Simulation summary

Y3BiO4Br4 (P4mm) | r²SCAN+rVV10 | average volume per atom 20.3 Å³ per atom
GdRuPb (P-62m) | r²SCAN | average volume per atom 22.2 Å³ per atom